ordered Zr0.4Ti0.6N (R-3m), at 3 GPa by DFT (PBEsol) => lattice constant a 3.070 Å, lattice constant c 37.51 Å, density 6.444 g/cm³, mean distance to the nearest neighbour 2.148 Å, shortest distance from Ti to its first shell of neighbours 2.126 Å, longest distance from Ti to its first shell of neighbours 2.128 Å
SnTiFe2H2 (Amm2) by DFT (PBE) => volume 10.9 Å³ per atom
W2MoS5Se, sheet by DFT (PBE) => lattice constant a 3.208 Å, lattice constant b 16.66 Å, mean distance to the nearest neighbour 2.429 Å, height between the outermost atoms 3.318 Å
Fe3Co2 (I4/mmm), +2.25% (001) biaxial strain by DFT (PBEsol) => strain normal to the (001) plane -2.376 %
hexagonal La2O3 (P-3m1) by PBE+D3(BJ) (remark: doubtful) => electron effective mass 1.54 electron masses
Au2O3Cl (R-3m) by SCAN => calculated band gap 0.00 eV
Ta2VW3 (Cmmm) by DFT (PBE) => volume 16.2 Å³ per atom
L10 MnAl by PET-OMat-S (machine-learned potential) => shear modulus (Hill average) 90.98 GPa, Young's modulus (Hill average) 224.2 GPa, elastic constant C11 299.5 GPa, elastic constant C12 49.73 GPa, elastic constant C13 92.12 GPa, elastic constant C33 197.4 GPa
ordered Ga0.75Al0.25N (Cm) by SevenNet-0 (machine-learned potential) => formation energy -0.75 eV per atom
AsTaF8 (Cmmm), at 2 GPa by HSE06@PBE => calculated smallest direct gap 4.407 eV
NaCuSn (P63/mmc) by SevenNet-0 (machine-learned potential) (remark: doubtful: it relaxed to a cell whose proportions differ from the given one's by over 8%) => volume 19.7 Å³ per atom
ordered Sn0.5Si0.5O2 (Cc) by PBE+D3(BJ) (remark: doubtful: it includes the strain energy of another functional's geometry) => formation energy -1.98 eV per atom
wurtzite BP, (0001) biaxial strain, ε∥ = +1%, ε⊥ = 0 by GFN1-xTB (tight binding) => hole mass (harmonic mean over directions) 0.285 m_e, energy relative to the unstrained cell 3.186 meV/atom, mean in-plane stress, positive in tension 4.171 GPa
Ni2Ag3Cu2Ga (Pmmm), -3% (001) biaxial strain by vdW-DF-cx => density of states at the Fermi level 0.306 states/eV per atom
TaI4 (P4/mcc) by DFT (PBE) => volume 50.8 Å³ per atom
FeMn7C2 (P4/mmm) by DFT-LDA (remark: doubtful) => magnetic moment 0.17 μB per atom